Task: estimate the r²SCAN+rVV10 result for the reaction N-H* + In(acac)3 → N-In(acac)2* + Hacac (first ligand exchange) on β-Si3N4(0001) surface with 6.0 NH2/nm² and 6.0 NH/nm² (1.50 nm² cell).
Answer: length of the newly formed In–N bond in the product 2.03 angstrom